At the DFT (r2SCAN) level, AlTi2O5 [Cmcm] shows a minimum plasma energy over polarizations of 0.84 eV, a flat-surface solar absorptance of 83 %, a Q_LSP (−ε′/ε″) at 633 nm of 0.00, a R at 633 nm of 7 %, a light transmittance τ_v of a layer of thickness 10 nm under daylight illumination of 97 % and a ΔR between polarizations at 633 nm of 4 points.
According to DFT (r2SCAN), cubic Ag₂GeLi [#225] has a minimum plasma energy over polarizations of 6.73 eV, a flat-surface solar absorptance of 33 %, a Q_LSP (−ε′/ε″) at 250 nm of 0.53, a R at 250 nm of 50 % and a light transmittance τ_v of a layer of thickness 10 nm under daylight illumination of 53 %.
According to DFT-PBE, trigonal Tc₂ZnZr₃ [#164] (wavelength: 633, thickness: 10) has a minimum plasma energy over polarizations of 3.94 eV, a R at 633 nm of 58 %, a Q_LSP (−ε′/ε″) at 633 nm of 0.00, a lightness L* of 81, a redness (a*) of 1 and a b* value of -1.
According to DFT-PBE, tetragonal PtSr₃ [#140] (wavelength: 633, thickness: 10) has a minimum plasma energy over polarizations of 2.49 eV, a R at 633 nm of 48 %, a Q_LSP (−ε′/ε″) at 633 nm of 0.23, a lightness L* of 71, a redness (a*) of 7 and a b* value of -6.
At the DFT-PBEsol level, tetragonal Al₈B₁₂Ca₃ [#123] (wavelength: 555, thickness: 10) shows a minimum plasma energy over polarizations of 2.05 eV, a ratio of the second-largest to the largest principal plasma energy of 1, a R at 555 nm of 67 %, a Q_LSP (−ε′/ε″) at 555 nm of 0.28, a lightness L* of 86 and a redness (a*) of -3.
According to DFT-PBEsol, Na4AuHg [I422] (wavelength: 633, thickness: 10) has a minimum plasma energy over polarizations of 4.61 eV, a R at 633 nm of 83 %, a Q_LSP (−ε′/ε″) at 633 nm of 3.37, a lightness L* of 91, a redness (a*) of -1 and a b* value of 9.
According to DFT-PBEsol, SrPbSb2 [P4/mmm] (wavelength: 532, thickness: 10) has a minimum plasma energy over polarizations of 4.20 eV, a R at 532 nm of 76 %, a Q_LSP (−ε′/ε″) at 532 nm of 1.34, a lightness L* of 90, a redness (a*) of -3 and a b* value of 6.
At the DFT (r2SCAN) level, AgAu2 [I4/mmm] (wavelength: 633, thickness: 10) shows a minimum plasma energy over polarizations of 7.84 eV, a ratio of the second-largest to the largest principal plasma energy of 1, a R at 633 nm of 93 %, a Q_LSP (−ε′/ε″) at 633 nm of 6.67, a lightness L* of 91 and a redness (a*) of 1.
According to DFT (r2SCAN), SrPbBi [P63/mmc] has a minimum plasma energy over polarizations of 3.96 eV, a flat-surface solar absorptance of 33 %, a Q_LSP (−ε′/ε″) at 300 nm of 0.20, a R at 300 nm of 38 %, a light transmittance τ_v of a layer of thickness 10 nm under daylight illumination of 32 % and a ΔR between polarizations at 300 nm of 30 points.
At the DFT (r2SCAN) level, tetragonal AgBa₂LiTe₄ [#115] shows a minimum plasma energy over polarizations of 0.07 eV, a flat-surface solar absorptance of 56 %, a Q_LSP (−ε′/ε″) at 633 nm of 0.00, a R at 633 nm of 17 % and a light transmittance τ_v of a layer of thickness 10 nm under daylight illumination of 85 %.
According to DFT-PBEsol, rhombohedral CuNiSiSr [#160] (wavelength: 633, thickness: 10) has a minimum plasma energy over polarizations of 2.05 eV, a R at 633 nm of 55 %, a Q_LSP (−ε′/ε″) at 633 nm of 0.40, a lightness L* of 75, a redness (a*) of 2 and a b* value of 4.
At the DFT (r2SCAN) level, Mo6IrSi [Pm-3] (wavelength: 633, thickness: 10) shows a minimum plasma energy over polarizations of 3.80 eV, a R at 633 nm of 67 %, a Q_LSP (−ε′/ε″) at 633 nm of 0.04, a lightness L* of 85, a redness (a*) of 0.00 and a b* value of 2.
According to DFT (r2SCAN), cubic Mg₂Sb [#216] has a minimum plasma energy over polarizations of 5.98 eV, a flat-surface solar absorptance of 43 %, a Q_LSP (−ε′/ε″) at 250 nm of 1.16, a R at 250 nm of 63 %, a light transmittance τ_v of a layer of thickness 10 nm under daylight illumination of 20 % and a ΔR between polarizations at 250 nm of 0 points.
According to DFT-PBEsol, LiMgHg5 [P4/mmm] (wavelength: 250, thickness: 10) has a minimum plasma energy over polarizations of 6.58 eV, a ratio of the second-largest to the largest principal plasma energy of 1, a R at 250 nm of 58 %, a Q_LSP (−ε′/ε″) at 250 nm of 1.37, a lightness L* of 91 and a redness (a*) of -1.
According to DFT (r2SCAN), NaWO3 [Pm-3m] has a minimum plasma energy over polarizations of 5.40 eV, a flat-surface solar absorptance of 22 % and a light transmittance τ_v of a layer of thickness 200 nm under daylight illumination of 3 %.
According to DFT-PBE, hexagonal Li₅N₃Ni₃ [#189] (wavelength: 633, thickness: 10) has a minimum plasma energy over polarizations of 1.19 eV, a width of the transparency window above the lowest plasmon of 0.27 eV, a R at 633 nm of 47 %, a Q_LSP (−ε′/ε″) at 633 nm of 0.29, a lightness L* of 74 and a redness (a*) of -1.
According to DFT (r2SCAN), tetragonal Cd₂In₃₇Rh₅ [#89] (wavelength: 633, thickness: 10) has a minimum plasma energy over polarizations of 1.94 eV, a ratio of the second-largest to the largest principal plasma energy of 1, a R at 633 nm of 72 %, a Q_LSP (−ε′/ε″) at 633 nm of 0.73, a lightness L* of 87 and a redness (a*) of 1.
According to DFT-PBEsol, MgIn2 [I4/mmm] (wavelength: 633, thickness: 10) has a minimum plasma energy over polarizations of 8.16 eV, a ratio of the second-largest to the largest principal plasma energy of 1, a R at 633 nm of 91 %, a Q_LSP (−ε′/ε″) at 633 nm of 2.86, a lightness L* of 96 and a redness (a*) of 0.00.
According to DFT (r2SCAN), NiAs-type ScTe [P63/mmc] has a minimum plasma energy over polarizations of 2.65 eV, a flat-surface solar absorptance of 58 %, a Q_LSP (−ε′/ε″) at 633 nm of 0.00, a R at 633 nm of 25 % and a light transmittance τ_v for a 10-nm-thick layer of 65 %.
At the r²SCAN+rVV10 level, orthorhombic BaGeH [#63] shows a minimum plasma energy over polarizations of 1.70 eV, a flat-surface solar absorptance of 70 %, a Q_LSP (−ε′/ε″) at 633 nm of 0.00 and a R at 633 nm of 23 %.
According to DFT (r2SCAN), orthorhombic AgO [#66] has a minimum plasma energy over polarizations of 2.09 eV, a flat-surface solar absorptance of 53 % and a light transmittance τ_v of a layer of thickness 200 nm under daylight illumination of 0.0 %.
At the DFT (r2SCAN) level, hexagonal CNb [#194] shows a minimum plasma energy over polarizations of 4.09 eV, a flat-surface solar absorptance of 45 %, a Q_LSP (−ε′/ε″) at 633 nm of 0.00, a R at 633 nm of 53 %, a ΔR between polarizations at 633 nm of 24 points and a ratio of the second-largest to the largest principal plasma energy of 0.55.
At the DFT (r2SCAN) level, tetragonal CuMgSn [#129] shows a minimum plasma energy over polarizations of 4.86 eV, a flat-surface solar absorptance of 39 %, a Q_LSP (−ε′/ε″) at 633 nm of 0.00 and a R at 633 nm of 29 %.
According to DFT (r2SCAN), cubic LiNi₂Ti [#225] (wavelength: 295, thickness: 10) has a minimum plasma energy over polarizations of 5.85 eV, a ratio of the second-largest to the largest principal plasma energy of 1, a R at 295 nm of 67 %, a Q_LSP (−ε′/ε″) at 295 nm of 0.97, a lightness L* of 76 and a redness (a*) of 1.